Simulation summary

[rev-vdW-DF2] CH3OH(a) → CH3O(a) + H(a) on the Mo(321) surface with a preadsorbed iodine density of 6.3 atoms/nm², 1.11 nm² cell (remark: the layer rearranges into a higher form than its reference, and a lower one may exist): O-H distance in the transition state (breaking bond) = 1.30 Å, magnitude of the transition state's imaginary frequency (rigid slab) = 1435 cm-1, net Bader charge on the adsorbate in the transition state = -0.41 e, zero-point correction to the forward barrier = -0.19 eV
[PBEsol ΔSCF on HSE06 geometries] Si4O5N2 layer on the (001) surface of silicon, O atom (bonded to 2 Si at 1.61 to 1.68 Å with an angle of 119°; 3.2 Å from the defect's centre; 0.6 Å into the Si from the interface) at a Si dangling bond (backed by three Si, a model of the Pb1 centre) with P in place of the Si (charge 0; 0.9 Å into the Si from the interface) in a stack (remark: atoms' shifts narrowly missed their lab check; one small model of the interface): core-level O 1s binding-energy shift (relative to the same atom without the defect) = 0.08 eV, initial-state part of the O 1s shift (relative to the same atom without the defect) = 0.08 eV, final-state (screening) part of the O 1s shift (relative to the same atom without the defect) = 0.00 eV
[r2SCAN-D4/SMD//B3LYP-D4] the aqueous cleavage of the Si-N bond of Si(NH2)3-NHSi(OH)3 (a cluster model of silicon nitride) by HF with H3O⁺, 3 further explicit waters, etchant at 1 mol/L, its parts already together, associative path (remark: this method missed its lab check; probably overstates the barrier, as another protonated group would leave first; ωB97M-V's Si-N barriers are far below those from measured etch rates): Gibbs energy barrier at 25 °C (largest rise from the reactants or any minimum reached first) = 44.9 kJ/mol, log10 of the Eyring rate per bond in s⁻¹ (25 °C, 1 mol/L of preassociated etchant) = 4.9
[r2SCAN+rVV10] wurtzite-type Zn0.67Mg0.33O containing 4.17 at.% substitutional selenium on an anion basis, stress-free, one quasi-random Zn32Mg16O46Se2 cell, uniform polarization reversal through the layered hexagonal structure: mean travel of the anions relative to the cations = 1.204 Å, effective charge of an anion over its travel = -1.99 e
[harmonic transition-state theory on RPBE//rev-vdW-DF2] SiHCl3* → SiHCl2* + Cl* on the Ni/Si-terminated NiSi(010) surface (lattice parameters b < a < c) (remark: the reactant is unbound in this method, so this means little): log10 of the forward rate constant in s⁻¹ (200 °C) = 10.0, log10 of the forward rate constant in s⁻¹ (300 °C) = 10.5, log10 of the forward rate constant in s⁻¹ (400 °C) = 10.9
[r2SCAN+rVV10] alpha-As2Se3, Li in an interstitial position (Li_i) (remark: this charge state isn't settled): distance from the Li atom to its nearest neighbour, As (charge -1) = 2.53 Å
[r2SCAN + T-matrix] wurtzite ZnO [P63mc], interstitial Cu, charge +1 (remark: not checked against measurements; the defect's scattering is probably a little low; a charged defect's resonance can depend on the cell's size): lowest resonant phonon-scattering frequency (sharp or broad, from the scattering phase shifts) = 1.6 THz
[DD-RSH-CAM] diamond cubic Si [Fd-3m], substitutional Ag (Ag_Si) (remark: unreliable, as a larger cell changes the relaxation energy greatly): relaxation energy (electron capture at charge +1) = 0.16 eV
[r2SCAN ΔSCF] amorphous In-Ga-Zn-O (In:Ga:Zn = 5:1:3), In atom (neighbours O at 2.06, 2.06, 2.06, 2.09 and 2.25 Å; nearest metal Ga at 3.05 Å), defect-free, quenched sample 6 (remark: not checked against measurements; a learned potential made the glass): core-level In 3d binding-energy shift (relative to its element's mean in the defect-free film) = -0.10 eV
[PBEsol] NH2/H-terminated GaN(10-10) (one NH2 on each surface Ga, one H on each surface N), band of the bend of NH bonded to three Ga (2 modes per cell) at the reacting site after the step N-H* + SiMe3(NMe2) → N-SiMe3* + HNMe2, 1.0 nm² cell (remark: not checked against measurements; another conformer than in r2SCAN+rVV10; the product may have lower forms; rough, from few k-points): infrared intensity (per cell, summed over both in-plane directions) = 240 km/mol
[LAK on r2SCAN geometries] amorphous In-Ga oxide (In:Ga = 1:1), O atom (bonded to 1 In and 2 Ga; 3.09 Å from the defect) at interstitial H (charge +1; as a hydroxyl; nearest metals Ga at 2.5 Å, In at 2.7 Å, In at 2.7 Å, Ga at 2.8 Å and In at 3.1 Å) (remark: such values missed their lab check; a learned potential made the glass): quadrupole coupling C_Q of ¹⁷O = 4.71 MHz
[r2SCAN] MgZnO2 (Pmc21) with 6.25% of the Zn sites occupied by W (1.3×10²¹ cm⁻³), ordered alloy, periodic array of neutral dopants, at the undoped r2SCAN lattice, site symmetry 1, no spin-orbit coupling (remark: not checked against measurements; another form is close in energy, and other methods may prefer it): mean energy of the lowest minority-spin W d level in the conduction band (above the valence band edge) = 4.17 eV, bottom of the lowest minority-spin W d level in the conduction band (above the valence band edge) = 3.63 eV, top of the lowest minority-spin W d level in the conduction band (above the valence band edge) = 4.48 eV, filling of the lowest minority-spin W d level in the conduction band = 0.0 %, share on W of the lowest minority-spin W d level in the conduction band = 66 %
[ωB97M-V//ωB97X-D3(BJ)] the gas-phase ligand exchange Mo(CH2CHCH2)4 + Si2H6 → MoH(CH2CHCH2)3 + CH2CHCH2SiH2SiH3 (remark: not checked against measurements; part of the path wasn't followed, so the barrier may be higher): activation enthalpy at 298 K (from separated reactants, singlet path) = 125.8 kJ/mol
[r2SCAN] B substituting for Si at the coincidence interface of tetragonal WSi2(110) with Si-terminated 3C-SiC(111), one solute atom per 0.71 nm², matched at 4:9 surface cells, rotated by 0.2°, SiC strained by -1.7% and -2.5% (remark: this method missed its lab check; an idealized interface, with no sites tried inside the SiC; includes a transfer of charge that parted faces wouldn't have): Rice-Wang change in the work of separation per solute atom (negative if embrittling) (solute on the SiC fracture surface) = -0.96 eV, change in the work of separation per area (solute on the SiC fracture surface) = -0.22 J/m²
[binary-encounter-Bethe (BEB) theory on G0W0 levels//ωB97X-D3(BJ)] gaseous SnH, name: tin monohydride (remark: not checked against measurements): total electron-impact ionization cross section at 50 eV = 5.92 Å², total electron-impact ionization cross section at 70 eV = 5.51 Å², total electron-impact ionization cross section at 100 eV = 4.81 Å², total electron-impact ionization cross section at 200 eV = 3.29 Å², total electron-impact ionization cross section at 500 eV = 1.72 Å², total electron-impact ionization cross section at 1000 eV = 0.998 Å²
[HSE06] α-Al2O3 [R-3c], Ir on Al's site, charge -3, spin 1/2, about C1 symmetry, nucleus: O with 4 Al at 1.79 to 2.08 Å, 2.84 Å from the atom with the most spin (remark: this charge is never the stable one): isotropic ¹⁷O hyperfine coupling a = -8.37 MHz, axial ¹⁷O hyperfine coupling b (A∥ = a + 2b) = -2.15 MHz, quadrupole coupling eQVzz/h of ¹⁷O = 2.87 MHz, field-gradient asymmetry η = 0.69, net spin on the atom (in its Voronoi cell) = 0.010 electrons, net s spin on the atom (in its PAW sphere) = 0.001 electrons
[r2SCAN molecular dynamics] fluorinated (001) surface of monoclinic HfO2, 7.6 bridging F per nm², with 0.9 O per nm² subsequently replaced by 2 F each, recoil ejection of HfF from the surface, kick along the outward normal to the group HfF as a whole, which has 3 Hf-O and 3 Hf-F bonds to the surface and whose Hf lies 1.70 Å below the highest atom, 1.06 nm² cell at 0 K, one trajectory after a recoil of 16.03 eV, the departing fragment being the kicked atoms with any ligands that hung on them, less any that have broken away (remark: may be off, as the trajectory didn't conserve energy well): magnetic moment within the departing fragment's atomic spheres (at 14.47 fs) = 0.00 μB, magnetic moment within the departing fragment's atomic spheres (at 26.7 fs) = 0.00 μB, magnetic moment within the departing fragment's atomic spheres (at 41.57 fs) = 0.00 μB, magnetic moment within the departing fragment's atomic spheres (at 59 fs) = 0.00 μB, magnetic moment within the departing fragment's atomic spheres (at 82.78 fs) = 0.00 μB, magnetic moment within the departing fragment's atomic spheres (at 107.59 fs) = 0.00 μB
[r2SCAN] In2O3 in the amorphous phase, O atom (bonded to 3 In; 1.67 Å from the defect) at interstitial H (charge -1; as a hydroxyl; nearest metals In at 2.5 Å, In at 2.6 Å, In at 2.8 Å, In at 2.8 Å and In at 3.0 Å) (remark: such values missed their lab check; a learned potential made the glass; it may ionize in a larger cell; metals trap two of the electrons, and in HSE06 such forms are almost never as stable as charge +1; includes a lasting rearrangement of the glass): quadrupole coupling C_Q of ¹⁷O = 3.39 MHz, field-gradient asymmetry η = 0.65
[B2GP-PLYP-D3(BJ)//ωB97X-D3(BJ)] gaseous Cr(C6H6), name: (benzene)chromium (remark: not checked against measurements): vertical ionization energy = 5.30 eV, adiabatic ionization energy = 5.19 eV, adiabatic electron affinity (the anion is in loosely held pieces) = 0.33 eV, anion vertical detachment energy (the anion is in loosely held pieces) = 0.58 eV
[HSE06] Sn on In's site near the interface of amorphous HfO2 on amorphous In3GaZn2O8, 2.4 Å into the amorphous In3GaZn2O8 from interface 2, at a site bonded to 6 O (remark: one site in one model): net spin moment (charge state +1) = 0.00 μB, length of the Sn atom's shortest bond, to O (charge state +1) = 2.003 Å, intrinsic atomic orbital (IAO) charge of the Sn atom (charge state +1) = 1.71 e
[r2SCAN] Cl at the Σ5 (001) twist grain boundary in fcc Ir, substituting for Ir 0.6 Å from the boundary plane, one solute atom per 0.74 nm² (remark: this method missed its lab check): segregation energy from a substitutional site in bulk Ir (negative if bound) = -2.05 eV
[r2SCAN+rVV10] a 6-atom Au cluster on bare RuAl(110), unreacted with the surface (remark: this method missed its lab check; a larger cell may hold a lower, longer shape; the program warned about an electronic state; the slab's magnetism may be an artefact): energy of the heaped or upright form less the flat-lying form = 0.44 eV
[r2SCAN] ordered Hf0.5Zr0.5O2 [Pc], vacancy–H complex (V_O–H_i), on the O site with 2 Hf + 2 Zr neighbours at a mean 2.19 Å, net spin 1 μB at charge 0 and 0 μB at charge -1, in a metastable form at charge 0 (remark: one charge is never the lowest (negative U); one vibration describes it poorly; such values missed their lab check): Huang Rhys factor (charge 0, from the geometry of charge -1) = 25, effective phonon energy (charge 0, along the 0/-1 configuration coordinate) = 33 meV, Huang Rhys factor (charge -1, from the geometry of charge 0) = 19, effective phonon energy (charge -1, along the 0/-1 configuration coordinate) = 32 meV
[LAK on r2SCAN geometries] amorphous oxide of In and Zn in the atomic ratio 1:3, O atom (bonded to 2 In and 2 Zn; 3.30 Å from the defect) at interstitial H (charge +1; as a hydroxyl; nearest metals Zn at 2.3 Å, Zn at 2.4 Å, In at 2.6 Å, In at 2.8 Å and In at 2.9 Å) (remark: such values missed their lab check; a learned potential made the glass): quadrupole coupling C_Q of ¹⁷O = -2.61 MHz